DFT results

DFT-r2SCAN predicts that Cu3(P2O7)2 (P-1, #2) has a hole mass (at 3° from [10−1]) of 5.4 m_e and a hole mass (at 8° from the normal to the ac plane) of 27 m_e.
DFT-r2SCAN predicts that Ca8CuZn2 (C2/m, #12) has a states at the Fermi level per eV per atom of its element (Ca 3d) of 0.71, a states at the Fermi level per eV per atom of its element (Cu 3d) of 0.040 and a states at the Fermi level per eV per atom of its element (Zn 3d) of 0.004.
r2SCAN shifted to the HSE06 gap predicts that RaZn2P2 (I4/mmm) has a refractive index at 589 nm (across c) of 3.40 and a refractive index at 589 nm (along c) of 3.47.
DFT-r2SCAN gives BaAuZn2Ge (I4mm, #107) a formation energy of -0.5 eV/atom.
DFT-r2SCAN gives dirubidium oxalate (Pbam, #55) a mean Bader basin volume (Rb) of 24.8 Å³, a mean Bader basin volume (C) of 5.5 Å³ and a mean Bader basin volume (O) of 16.9 Å³.
DFT-r2SCAN predicts that Y4Pt3Si (Pmm2, #25) (remark: metallic, and in good metals electrons carry most of the heat) has a bulk over shear modulus of 3.36, a longitudinal sound speed of 4.03 km/s, a transverse sound speed of 1.86 km/s, a mean sound speed of 2.09 km/s, a Debye temperature of 222 K and a minimum lattice thermal conductivity of 0.54 W/(m K).
DFT-r2SCAN gives Ca3Ni2In3 (C2/m) a colour CIELAB (L*) of 79, a colour CIELAB (a*) of 1, a colour CIELAB (b*) of 5 and a colour CIELAB (C*) of 5.
DFT-r2SCAN gives ZrNi4Zn (F-43m, #216) an absorption of a small sphere in water (400 to 700 nm) of 16 μm²/μm³ and an absorption of a small sphere in water (700 to 1350 nm) of 3.7 μm²/μm³.
r2SCAN+rVV10 gives Ba2SnS5 (P2_1/c, #14) a field gradient Vzz (Sn) of 11.2 ×10²¹ V/m² and a field gradient's asymmetry (Sn) of 0.18.
DFT-r2SCAN gives RbPu3F10 (Fm-3m, #225) a density of 7.49 g/cm³.
DFT-r2SCAN gives Lu7Pd2Te2 (Imm2, #44) a formation energy of -0.9 eV/atom.
r2SCAN+rVV10 shifted to the HSE06 gap predicts that RbTlSe2 (I4/mcm, #140) has a computed onset above band gap of 0.11 eV, an onset of direct absorption at 10 per μm of 2.50 eV, a direct absorption at 589 nm of 2.0 per μm and an efficiency of an ideal solar cell 0.5 μm thick by direct absorption of 20.4 %.
DFT-r2SCAN gives La8CoRuRh2 (P2/m, #10) a volume of 32 Å³/atom.
r2SCAN+U gives LiW6CCl18 (P1) a shear modulus of 8.2 GPa, a Young's modulus of 20.0 GPa, a Poisson ratio of 0.22, a density of 4.54 g/cm³, a hydrostatic bulk modulus of 11.6 GPa and a universal anisotropy index of 0.34.
DFT-r2SCAN gives PaPt3 (P6_3/mmc, #194) a mean interband ε2 from 800 to 2500 nm of 18.
DFT-r2SCAN predicts that TiAlB4 (Immm, #71) has a colour CIELAB (L*) of 76, a colour CIELAB (a*) of -1, a colour CIELAB (b*) of 7 and a colour CIELAB (C*) of 7.
DFT-r2SCAN gives MgPt6Cu (Fm-3m, #225) an interband ε2 (0.5 eV) of 75, an interband ε2 (0.75 eV) of 77, an interband ε2 (1 eV) of 58, an interband ε2 (1.25 eV) of 34, an interband ε2 (1.5 eV) of 31 and an interband ε2 (2 eV) of 19.
DFT-r2SCAN gives Nb3W3Mo2 (Immm) (remark: metallic, and in good metals electrons carry most of the heat) a bulk over shear modulus of 2.52, a longitudinal sound speed of 5.49 km/s, a transverse sound speed of 2.80 km/s, a mean sound speed of 3.13 km/s, a Debye temperature of 367 K and a minimum lattice thermal conductivity of 0.95 W/(m K).
DFT-r2SCAN gives BaAgGa2Al (I-4m2, #119) a states at the Fermi level of 0.37 per eV per atom.
DFT-r2SCAN predicts that MgFeRh14 (P4/mmm, #123) has a field gradient Vzz (Mg) of 0.08 ×10²¹ V/m², a field gradient's asymmetry (Mg) of 0.00, a quadrupole coupling size (Mg) of 0.371 MHz, a highest NQR line (Mg) of 0.111 MHz, a field gradient Vzz (Fe) of -0.65 ×10²¹ V/m² and a field gradient's asymmetry (Fe) of 0.00.
DFT-r2SCAN gives LiSr2Ge3 (Fmmm, #69) a field gradient Vzz (Li) of 0.20 ×10²¹ V/m², a field gradient's asymmetry (Li) of 0.08, a quadrupole coupling size (Li) of 0.191 MHz and a highest NQR line (Li) of 0.096 MHz.
r2SCAN+rVV10 predicts that SrZn3As3 (P6_3/m, #176) has a volume of 24 Å³/atom.
DFT-HSE06 gives tellurohauchecornite (BiNi9TeS8) a sizes of the largest moments within atomic spheres (Ni) of 1.08 μB.
DFT-r2SCAN predicts that LiScSnF6 (P312, #149) has a nearest neighbours (Sc–F) of 2.02 Å, a nearest neighbours (Li–F) of 2.03 Å and a nearest neighbours (Sn–F) of 2.42 Å.
DFT-r2SCAN gives Y2CoPdGe4 (Amm2, #38) a formation energy of -0.7 eV/atom.
DFT-r2SCAN predicts that Cu6Au5Ga (Cmmm) has a permittivity at 633 nm (ε1) of -12 and a permittivity at 633 nm (ε2) of 5.7.
DFT-r2SCAN predicts that Cs3RbCd2Sn2 (Pm) has an electrons per atom (filled shells, Cs 5p) of 6.0, a band centre from the valence band top (filled shells, Cs 5p) of -10.14 eV, an electrons per atom (filled shells, Rb 4p) of 6.0, a band centre from the valence band top (filled shells, Rb 4p) of -12.79 eV, an electrons per atom (filled shells, Cd 4d) of 10 and a band centre from the valence band top (filled shells, Cd 4d) of -8.81 eV.
DFT-r2SCAN predicts that Y5Fe2Bi (I4/mcm, #140) has a field gradient Vzz (Fe) of -4.03 ×10²¹ V/m², a field gradient's asymmetry (Fe) of 0.67, a field gradient Vzz (Bi) of 15.5 ×10²¹ V/m², a field gradient's asymmetry (Bi) of 0.03, a quadrupole coupling size (Bi) of 158 MHz and a highest NQR line (Bi) of 26.3 MHz.
r2SCAN+U+rVV10 predicts that KCdMnBr5 (C2/c, #15) has a nearest neighbours (Mn–Br) of 2.50 Å, a nearest neighbours (Cd–Br) of 2.66 Å and a nearest neighbours (K–Br) of 3.23 Å.
DFT-r2SCAN gives VNiRuIr (Pmmm, #47) a mean Bader charge (V) of 1.28 e, a mean Bader charge (Ni) of -0.09 e, a mean Bader charge (Ru) of -0.30 e and a mean Bader charge (Ir) of -0.90 e.
r2SCAN+rVV10 gives CsC6HO4Cl2·2H2O (P2_1/c, #14) a mean Bader basin volume (Cs) of 35.4 Å³, a mean Bader basin volume (H) of 1.8 Å³, a mean Bader basin volume (C) of 7.3 Å³, a mean Bader basin volume (O) of 17.3 Å³ and a mean Bader basin volume (Cl) of 26.7 Å³.
DFT-r2SCAN predicts that Cu4Si (Imma, #74) has a states at the Fermi level per eV per atom of its element (Cu 3d) of 0.098 and a states at the Fermi level per eV per atom of its element (Si 3p) of 0.48.